Calculated properties

amorphous In-Ga-Zn-O (In:Ga:Zn = 10:1:1), O atom (bonded to 3 In; 3.19 Å from the defect) at an O vacancy with one H 3.6 Å away (charge -1; as H on metal; the missing O was bonded to 3 In and 1 Zn; the metals nearest to the vacant site are In at 1.7 Å, In at 2.0 Å, In at 2.3 Å, In at 3.5 Å and In at 3.9 Å) by LAK on r2SCAN geometries (remark: such values missed their lab check; a learned potential made the glass; it may ionize in a larger cell; metals trap two of the electrons, and in HSE06 such forms are almost never as stable as charge +1) -> C_Q(¹⁷O) -3.12 MHz
amorphous-phase Ga2O3, O atom (bonded to 3 Ga; to 4 Ga without the defect; 1.80 Å from the defect) at an O vacancy (charge +2; the missing O was bonded to 4 Ga; nearest metals Ga at 2.0 Å, Ga at 2.1 Å, Ga at 2.5 Å, Ga at 2.7 Å and Ga at 3.1 Å) by r2SCAN (remark: such values missed their lab check; a learned potential made the glass; the sign means little, as η is near 1) -> C_Q(¹⁷O) 3.63 MHz, EFG asymmetry parameter η 0.90
amorphous Ga-Zn oxide (Ga:Zn = 1:1), O atom (bonded to 2 Ga and 1 Zn; 3.12 Å from the defect) at an O vacancy (charge +2; the missing O was bonded to 2 Ga and 2 Zn; nearest metals Ga at 2.2 Å, Zn at 2.4 Å, Zn at 2.5 Å, Ga at 2.6 Å and Ga at 3.2 Å) by LAK on r2SCAN geometries (remark: such values missed their lab check; a learned potential made the glass; the sign means little, as η is near 1) -> C_Q(¹⁷O) -3.97 MHz
amorphous In-Ga-Zn-O (In:Ga:Zn = 2:3:1), O atom (bonded to 2 Ga and 1 Zn; to 3 Ga without the defect; 2.80 Å from the defect) at an O vacancy (charge 0; the missing O was bonded to 1 In, 1 Ga and 1 Zn; nearest metals In at 1.8 Å, Ga at 2.0 Å, Zn at 2.2 Å, In at 3.3 Å and In at 3.5 Å) by HSE06 on r2SCAN geometries (remark: such values missed their lab check; a learned potential made the glass; includes a lasting rearrangement of the glass) -> C_Q(¹⁷O) 6.73 MHz
amorphous In-Ga oxide (In:Ga = 2:1), O atom (bonded to 3 In; 3.92 Å from the defect) at an O vacancy holding one H (charge -1; as H on metal; the missing O was bonded to 2 In and 1 Ga; nearest metals Ga at 1.5 Å, In at 2.0 Å, In at 2.6 Å, In at 3.2 Å and Ga at 3.2 Å) by LAK on r2SCAN geometries (remark: such values missed their lab check; a learned potential made the glass; it may ionize in a larger cell; metals trap two of the electrons, and in HSE06 such forms are almost never as stable as charge +1) -> C_Q(¹⁷O) 5.43 MHz
amorphous In-Ga oxide (In:Ga = 1:1), O atom (bonded to 1 In and 3 Ga; 2.54 Å from the defect) at an O vacancy with one H 3.2 Å away (charge -1; as H on metal; the missing O was bonded to 3 In and 1 Ga; the metals nearest to the vacant site are Ga at 1.7 Å, In at 1.8 Å, In at 2.5 Å, Ga at 3.6 Å and Ga at 3.7 Å) by r2SCAN (remark: such values missed their lab check; a learned potential made the glass; metals trap two of the electrons, and in HSE06 such forms are almost never as stable as charge +1) -> C_Q(¹⁷O) -3.44 MHz, EFG asymmetry parameter η 0.37
In-Ga-O in the amorphous phase (In:Ga at. ratio 1:2), O atom (bonded to 4 Ga; 2.85 Å from the defect) at an O vacancy holding one H (charge -1; as H on metal; the missing O was bonded to 1 In and 2 Ga; nearest metals Ga at 1.6 Å, In at 1.7 Å, Ga at 2.1 Å, Ga at 3.2 Å and Ga at 3.8 Å) by HSE06 on r2SCAN geometries (remark: such values missed their lab check; a learned potential made the glass; metals trap two of the electrons, and in HSE06 such forms are almost never as stable as charge +1) -> C_Q(¹⁷O) -2.74 MHz
amorphous In-Ga-Zn-O (In:Ga:Zn = 2:1:3), O atom (bonded to 1 In and 4 Zn at 1.97 to 2.31 Å), defect-free, melt-quenched sample 3 by r2SCAN with semicore states (remark: such values missed their lab check; a learned potential made the glass) -> C_Q(¹⁷O) -1.73 MHz
amorphous Ga-Zn oxide (Ga:Zn = 5:1), O atom (bonded to 3 Ga; 2.62 Å from the defect) at an O vacancy with one H 2.0 Å away (charge -1; as H on metal; the missing O was bonded to 3 Ga; the metals nearest to the vacant site are Ga at 1.2 Å, Ga at 1.5 Å, Ga at 2.9 Å, Ga at 3.3 Å and Ga at 3.5 Å) by LAK on r2SCAN geometries (remark: such values missed their lab check; a learned potential made the glass; metals trap two of the electrons; includes a lasting rearrangement of the glass) -> C_Q(¹⁷O) 4.82 MHz
In-Ga-O in the amorphous phase (In:Ga at. ratio 3:1), O atom (bonded to 4 In; 2.80 Å from the defect) at an O vacancy holding one H (charge +1; as H on metal; the missing O was bonded to 3 In and 1 Ga; nearest metals In at 2.1 Å, Ga at 2.2 Å, In at 2.2 Å, In at 2.5 Å and In at 3.4 Å) by HSE06 on r2SCAN geometries (remark: such values missed their lab check; a learned potential made the glass) -> C_Q(¹⁷O) 2.40 MHz
amorphous In-Ga-Zn-O (In:Ga:Zn = 2:1:2), O atom (bonded to 2 In and 1 Zn at 1.93 to 2.19 Å), defect-free, melt-quenched sample 5 by LAK on r2SCAN geometries (remark: such values missed their lab check; a learned potential made the glass) -> C_Q(¹⁷O) 4.99 MHz
amorphous In-Ga-Zn-O (In:Ga:Zn = 5:1:3), O atom (bonded to 2 In, 1 Ga and 1 Zn; 3.53 Å from the defect) at interstitial H (charge +1; as a hydroxyl; nearest metals In at 2.5 Å, Ga at 2.5 Å, Zn at 2.9 Å, In at 2.9 Å and In at 3.1 Å) by LAK on r2SCAN geometries (remark: such values missed their lab check; a learned potential made the glass; includes a lasting rearrangement of the glass) -> C_Q(¹⁷O) -2.87 MHz
amorphous In-Ga-Zn oxide (In:Ga:Zn = 4:2:3), O atom (bonded to 3 In and 1 Ga; 2.70 Å from the defect) at an O vacancy holding one H (charge -1; as H on metal; the missing O was bonded to 2 In and 1 Ga; nearest metals In at 1.8 Å, In at 1.8 Å, Ga at 2.1 Å, In at 3.1 Å and Ga at 3.2 Å) by r2SCAN (remark: such values missed their lab check; a learned potential made the glass; it may ionize in a larger cell; metals trap two of the electrons, and in HSE06 such forms are almost never as stable as charge +1) -> C_Q(¹⁷O) -2.43 MHz, EFG asymmetry parameter η 0.41
In-Zn-O in the amorphous phase (In:Zn at. ratio 1:1), O atom (bonded to 1 In and 3 Zn; 3.94 Å from the defect) at an O vacancy holding two H (charge +2; as one H on metal and a hydroxyl; the missing O was bonded to 2 In and 2 Zn; nearest metals Zn at 1.9 Å, In at 2.1 Å, Zn at 2.6 Å, In at 3.0 Å and In at 3.6 Å) by LAK on r2SCAN geometries (remark: such values missed their lab check; a learned potential made the glass) -> C_Q(¹⁷O) -1.77 MHz
Ga-Zn-O in the amorphous phase (Ga:Zn at. ratio 1:5), O atom (bonded to 4 Zn; 3.25 Å from the defect) at interstitial H (charge -1; as a hydroxyl; nearest metals Zn at 2.3 Å, Zn at 2.4 Å, Zn at 2.5 Å, Ga at 2.5 Å and Zn at 2.7 Å) by LAK on r2SCAN geometries (remark: such values missed their lab check; a learned potential made the glass; metals trap two of the electrons, and in HSE06 such forms are almost never as stable as charge +1; includes a lasting rearrangement of the glass) -> C_Q(¹⁷O) 0.98 MHz
amorphous In-Ga-Zn-O (In:Ga:Zn = 2:1:1), O atom (bonded to 3 In and 1 Zn; 2.80 Å from the defect) at an O vacancy with one H 2.6 Å away (charge -1; as H on metal; the missing O was bonded to 3 In; the metals nearest to the vacant site are In at 1.7 Å, In at 1.8 Å, In at 2.3 Å, In at 3.1 Å and Ga at 3.4 Å) by r2SCAN (remark: such values missed their lab check; a learned potential made the glass; it may ionize in a larger cell; metals trap two of the electrons, and in HSE06 such forms are almost never as stable as charge +1; the sign means little, as η is near 1) -> C_Q(¹⁷O) -1.15 MHz, EFG asymmetry parameter η 0.94
amorphous In-Ga-Zn-O (In:Ga:Zn = 1:3:6), O atom (bonded to 1 Ga and 3 Zn at 1.88 to 2.04 Å), defect-free, melt-quenched sample 7 by r2SCAN with semicore states (remark: such values missed their lab check; a learned potential made the glass) -> C_Q(¹⁷O) 2.48 MHz
amorphous Ga-Zn oxide (Ga:Zn = 2:1), O atom (bonded to 2 Ga at 1.79 to 1.82 Å), defect-free, quenched sample 4 by LAK on r2SCAN geometries (remark: such values missed their lab check; a learned potential made the glass) -> C_Q(¹⁷O) 5.00 MHz
non-crystalline InGaZnO4 formed by cooling at 3 kelvin per picosecond, O atom (bonded to 2 In and 2 Zn; 3.73 Å from the defect) at an O vacancy with one H 2.2 Å away (charge -1; as H on metal; the missing O was bonded to 2 Ga and 1 Zn; the metals nearest to the vacant site are Ga at 1.6 Å, Ga at 1.6 Å, Zn at 2.1 Å, Ga at 3.2 Å and Zn at 3.4 Å) by HSE06 on r2SCAN geometries (remark: such values missed their lab check; a learned potential made the glass; metals trap two of the electrons, and in HSE06 such forms are almost never as stable as charge +1) -> C_Q(¹⁷O) -1.66 MHz
amorphous In-Ga-Zn-O (In:Ga:Zn = 1:4:1), O atom (bonded to 1 In and 2 Ga; 2.00 Å from the defect) at an O vacancy (charge +2; the missing O was bonded to 3 Ga; nearest metals Ga at 1.7 Å, Ga at 2.3 Å, Ga at 2.3 Å, Ga at 3.4 Å and Ga at 3.6 Å) by LAK on r2SCAN geometries (remark: such values missed their lab check; a learned potential made the glass) -> C_Q(¹⁷O) 6.05 MHz
amorphous In-Ga-Zn oxide (In:Ga:Zn = 1:1:2), O atom (of a hydroxyl; neighbours Zn at 1.98 Å (which has 4 O), In at 2.27 Å (5 O), In at 2.31 Å (5 O); H at 0.988 Å; 0.99 Å from the defect) at two interstitial H from a split H2 (charge 0; as one H on metal and a hydroxyl; the metals nearest to either H are Zn at 1.6 Å, Zn at 2.5 Å, In at 2.6 Å, In at 2.6 Å and In at 2.8 Å) by r2SCAN (remark: such values missed their lab check; a learned potential made the glass) -> C_Q(¹⁷O) -4.71 MHz, EFG asymmetry parameter η 0.27
amorphous-phase In2O3, O atom (bonded to 3 In; to 4 In without the defect; 2.86 Å from the defect) at an O vacancy holding two H (charge 0; as two H on metals; the missing O was bonded to 4 In; nearest metals In at 2.1 Å, In at 2.2 Å, In at 2.4 Å, In at 2.9 Å and In at 3.9 Å) by LAK on r2SCAN geometries (remark: such values missed their lab check; a learned potential made the glass) -> C_Q(¹⁷O) -2.23 MHz
In-Zn-O in the amorphous phase (In:Zn at. ratio 5:1), O atom (bonded to 4 In at 2.10 to 2.55 Å), defect-free, melt-quenched sample 3 by r2SCAN with semicore states (remark: such values missed their lab check; a learned potential made the glass) -> C_Q(¹⁷O) 2.94 MHz
amorphous Ga-Zn oxide (Ga:Zn = 1:2), O atom (bonded to 4 Zn; 2.87 Å from the defect) at interstitial H (charge -1; as a hydroxyl; nearest metals Zn at 2.5 Å, Zn at 2.6 Å, Ga at 2.7 Å, Zn at 2.7 Å and Ga at 2.7 Å) by LAK on r2SCAN geometries (remark: such values missed their lab check; a learned potential made the glass; metals trap two of the electrons, and in HSE06 such forms are almost never as stable as charge +1; includes a lasting rearrangement of the glass) -> C_Q(¹⁷O) -1.84 MHz